Simulation summary

r2SCAN + dilute-defect thermodynamics predicts that interstitial Au in AuAl2 (Fm-3m) (remark: not checked against measurements) has a low-T effective defect formation energy, E_f^eff, for the on-stoichiometry crystal of 1.49 eV.